r2SCAN+rVV10 gives the band of the O-H stretch of weakly hydrogen-bonded OH bonded to Si (the lower in wavenumber of 2 such; 2 modes per cell) at the reacting site before the step O-HfCl3* + Me2NNH2 → O-HfCl2(NHNMe2)* + HCl (earlier: HfCl4 binds at O-H and loses Cl as HCl) on α-cristobalite SiO₂(101) surface with 4.9 single silanol groups per nm² (1.6 nm² cell) (remark: such values missed their lab check in r2SCAN+rVV10) a lowest harmonic normal-mode frequency within the band of 3705 cm-1 and a max. harmonic freq. in the band of 3721 cm-1.
r2SCAN+rVV10 gives the band of the antisymmetric C-H stretch of CH2 bonded to C and N (3 modes per cell) at the reacting site after the step Si-H* + Hf(NEt2)4 → Si-Hf(NEt2)3* + HNEt2 on Si(100)-(2×1):H with one H bonded to each Si of every dimer (1.2 nm² cell) (remark: the product may have lower forms) a lowest harmonic normal-mode frequency within the band of 2953 cm-1 and a max. harmonic freq. in the band of 2964 cm-1.
r2SCAN+rVV10 predicts that the band of the in-plane vibration of H bonded to three Ru (2 modes per cell) at the reacting site after the step Pt(MeCp)Me3 → C9H15Pt* + H* (Pt(MeCp)Me3 dissociates at a C-H bond of the ring's methyl) on bare Ru(0001) (1.0 nm² cell) (remark: such values missed their lab check in r2SCAN+rVV10; the product may have lower forms) has a lowest harmonic normal-mode frequency within the band of 706 cm-1 and a max. harmonic freq. in the band of 735 cm-1.